regular As–As bond with an extra O near the interface of As-terminated GaAs(001) capped by Al2O3, 1.0 Å deep in GaAs, interface 1, top As-terminated GaAs(001)/Al2O3 interface by DFT-r2SCAN (remark: one site in one model; the passivant doesn't stay bonded at the defect; the defect moves or rebonds away from this site; includes a wider rearrangement of the stack; not checked against measurements) => binding energy (positive if bound) relative to a free O atom (charge 0 before and after) 5.16 eV, binding energy (positive if bound) relative to a free O atom (charge -1 before and after) 5.50 eV, binding energy (positive if bound) relative to a free O atom (Fermi level at the VBM of GaAs) 5.16 eV
regular As–As bond with an extra O near the interface of As-terminated In0.5Ga0.5As(001) capped by Al2O3, 1.2 Å deep in In0.5Ga0.5As, interface 1, top As-terminated In0.5Ga0.5As(001)/Al2O3 interface by DFT-r2SCAN (remark: one site in one model; includes a wider rearrangement of the stack; not checked against measurements) => binding energy (positive if bound) relative to a free O atom (charge 0 before and after) 5.19 eV
V_N + O near the Al2O3/GaN(0001) interface, 0.9 Å deep in GaN, interface 2, N-face (000-1) GaN/Al2O3 by HISS (remark: one site in one model; not checked against measurements) => binding energy (positive if bound) relative to a free O atom (charge +1 before and after) 7.86 eV, binding energy (positive if bound) relative to a free O atom (charge -1 before and after) 7.09 eV, binding energy (positive if bound) relative to a free O atom (Fermi level at mid-gap of GaN) 7.86 eV, binding energy (positive if bound) relative to a free O atom (Fermi level at the CBM of GaN) 7.69 eV